Calculated properties

* LaErPAs in R3m, uniaxial strain ε = +0.5% along [0001]: DFT (PBE) mean magnitude of the group velocity on the Fermi surface 1.215 10⁵ m/s, largest on-site spin moment 2.727 μB, energy relative to the unstrained structure 0.161 meV/atom, tension-positive uniaxial stress 0.384 GPa
* Ag3In in P-3m1, under biaxial strain of +2.4% in the (0001) plane, other dimensions fixed: DFT (PBEsol) (remark: doubtful) mean magnitude of the group velocity on the Fermi surface 11.31 10⁵ m/s
* simple cubic Bi in Pm-3m: RPBE (remark: doubtful) mean magnitude of the group velocity on the Fermi surface 15.89 10⁵ m/s
* EuSnN2 in P3m1: r2SCAN+rVV10 mean magnitude of the group velocity on the Fermi surface 1.462 10⁵ m/s, largest on-site spin moment 6.276 μB
* Cu3Au-type Pt3Zn: DFT-LDA mean magnitude of the group velocity on the Fermi surface 4.566 10⁵ m/s, Voigt–Reuss–Hill shear modulus 85.15 GPa, modulus of elasticity (Hill average) 230.6 GPa, elastic modulus C11 335.2 GPa, elastic modulus C12 227.5 GPa, elastic modulus C44 115.8 GPa
* L12 Cu3Ag, biaxial ε∥ = +1%, (001) plane: TPSS (remark: doubtful) mean magnitude of the group velocity on the Fermi surface 8.641 10⁵ m/s
* CuPt in P4/mmm, 6 GPa: DFT (PBE) mean magnitude of the group velocity on the Fermi surface 4.196 10⁵ m/s
* EuGe2 (europium digermanide) in P6/mmm: r2SCAN meta-GGA mean magnitude of the group velocity on the Fermi surface 3.365 10⁵ m/s, largest on-site spin moment 6.475 μB
* AgBi2 in R-3m: DFT (PBE) (remark: doubtful) mean magnitude of the group velocity on the Fermi surface 10.65 10⁵ m/s
* AgIn3 in P4/mmm: DFT (PBEsol) mean magnitude of the group velocity on the Fermi surface 9.722 10⁵ m/s
* Ag2InSn in P4/mmm, biaxial ε∥ = +3%, (001) plane: LAK (remark: doubtful) mean magnitude of the group velocity on the Fermi surface 11.14 10⁵ m/s
* CaSi2 (calcium disilicide) in Fm-3m: DFT (PBEsol) (remark: doubtful) mean magnitude of the group velocity on the Fermi surface 5.627 10⁵ m/s
* CoCu2 in Fm-3m: optB88-vdW mean magnitude of the group velocity on the Fermi surface 1.486 10⁵ m/s, electron spin polarization in an energy window around EF -79.31 %, largest on-site spin moment 1.414 μB
* CoRu in R-3m: DFT (PBEsol) mean magnitude of the group velocity on the Fermi surface 4.015 10⁵ m/s
* FeCoPtNi in Pmmm, +1.6% [001] uniaxial strain, lateral dimensions fixed: DFT (PBEsol) (remark: doubtful) mean magnitude of the group velocity on the Fermi surface 3.387 10⁵ m/s, tension-positive uniaxial stress 5.455 GPa
* 4H-gold in P63/mmc: DFT (PBEsol) (remark: doubtful) mean magnitude of the group velocity on the Fermi surface 13.03 10⁵ m/s